1. Cu2ZnSiTe3S in Cm, No. 8, temperature: 300: r2SCAN lattice thermal conductivity along c at 300 K by the Boltzmann equation in r2SCAN 5.86 W/(m K)
2. Sm3AlS6 in Cmc2_1, No. 36: r2SCAN least principal strain coefficient in a field along the polar axis -0.73 pC/N, largest coupling of a shear thickness vibration 0.3 %, largest transverse coefficient e31,f of a clamped film 0.18 C/m², largest harvesting figure e31,f²/ε 0.3 GPa
3. Ti3N in R-3c: r2SCAN resistivity at 300 K of a square wire 8 nm wide in r2SCAN, with any correction for spin-orbit coupling 62.5 μΩ cm, Drude lifetime of the electrons at 300 K in r2SCAN, with any correction for spin-orbit coupling 7.8 fs, phonon-limited resistivity at 77 K by Ziman's formula in r2SCAN, with any correction for spin-orbit coupling 7.65 μΩ cm, plasma energy in r2SCAN, with any correction for spin-orbit coupling 2.79 eV, rise of the phonon-limited resistivity with temperature at 300 K in r2SCAN, with any correction for spin-orbit coupling 0.407 % per K, ratio of the highest to the lowest resistivity by direction in r2SCAN, with any correction for spin-orbit coupling 2.00
4. Mg2AsN3 in Cmc2_1, No. 36: HSE06 lattice thermal conductivity along a at 300 K by the Boltzmann equation in HSE06 40.43 W/(m K), lattice thermal conductivity along b at 300 K by the Boltzmann equation in HSE06 42.17 W/(m K), lattice thermal conductivity along c at 300 K by the Boltzmann equation in HSE06 50.98 W/(m K), free path beyond which half of the heat is carried at 300 K by the Boltzmann equation in HSE06 145.6 nm, mean lattice thermal conductivity with one isotope of each element at 300 K by the Boltzmann equation in HSE06 45.80 W/(m K), share of the heat-carrying phonons' scattering that is by four-phonon collisions at 300 K by the Boltzmann equation in HSE06 2.3 %
5. CdAlBiTe in R3m: Boltzmann equation in r2SCAN share of the lattice thermal conductivity that is tunnelling between modes at 300 K by the Boltzmann equation in r2SCAN 1.00 %, ratio of the best direction's lattice thermal conductivity to the worst's at 300 K by the Boltzmann equation in r2SCAN 1.15, lattice thermal conductivity in its worst direction at 300 K by the Boltzmann equation in r2SCAN 6.15 W/(m K), mean width of the phonons, as a share of their frequency, at 300 K by the Boltzmann equation in r2SCAN 1.10 %, mean lattice thermal conductivity at 300 K by the Boltzmann equation in r2SCAN 6.78 W/(m K)
6. Ba2ZnGe2O7 in P-421m, (110) surface: r2SCAN surface energy 0.98 J/m²
7. SrBiO3 in P21/c: a photodiode's simulation (drift-diffusion, with HSE06's gap and AMSET on r2SCAN's bands) photodiode bandwidth 8.87 GHz, bandwidth-efficiency product 8.87 GHz, saturation current density 1308.2 A/cm², quantum efficiency at 580 nm 100 %
8. Ni5VO4(BO3)2 in Pmc2_1, No. 26: r2SCAN+U formation energy -1.84 eV per atom
9. BaAg4Te3 in Cmcm, wavelength: 850, thickness: 1500, diameter: 30, bias: 3, gap: HSE06, bands: hse06: AMSET (on HSE06's bands) mobility of electrons in the photodiode 384.7 cm²/(V s), mobility of holes in the photodiode 86.9 cm²/(V s)
10. wurtzite-kesterite Cu2ZnSiS4: r2SCAN lattice thermal conductivity in its best direction at 300 K by the Boltzmann equation in r2SCAN 6.75 W/(m K)
11. HoVO3 in Pnma: Boltzmann equation in r2SCAN+U (remark: without scattering by spins) ratio of the lattice thermal conductivity in r2SCAN+U at 300 K in the best direction to that in the worst 1.16, lattice thermal conductivity in r2SCAN+U at 300 K in the worst direction 6.19 W/(m K), mean lattice thermal conductivity at 300 K by the Boltzmann equation in r2SCAN+U 6.58 W/(m K)
12. GaAl3O6 in R3: r2SCAN+U formation energy -3.08 eV per atom